| Compound | Symmetry | Functional | Remark | Mixing energy relative to AuInTe2 and AuInSe2 in the P1 structure [meV per atom] |
|---|---|---|---|---|
| AuInTeSe | P1 | LDA | doubtful: it includes the strain energy of another functional's geometry | 6.212 |
| ordered AuInTe0.5Se1.5 | P1 | LDA | doubtful: it includes the strain energy of another functional's geometry | 2.705 |